Calculated properties

crystal; space group; method; result
BiAu2Sb3; R-3, no. 148; r2SCAN+rVV10; "unscreened free-carrier plasma energy ħω_p 4.67 eV; position of the lowest plasmon resonance 14.88 eV; −ε′/ε″ (633 nm) 0.19; solar absorptance of an opaque sample 35 %; VLT (10 nm film) 14 %; energy width ΔE of the hyperbolic window 0.00 eV"
Hf2Si; P-62m, no. 189; r²SCAN; volume 18.9 A^3/atom
Cu6Pt6Y; Immm, no. 71; r²SCAN; "average Bader charge of Y 1.89 e; average Bader charge of Pt -0.55 e; average Bader charge of Cu 0.23 e"
Ga2CsH3P2O10; P21/c, no. 14; r2SCAN shifted to the HSE06 gap; "static refractive index n(0) 1.61; high-frequency relative permittivity 2.59; RI at 589 nm 1.62; zero-frequency electronic birefringence Δn(0) 0.026; birefringence at 589 nm 0.027; V_d 77"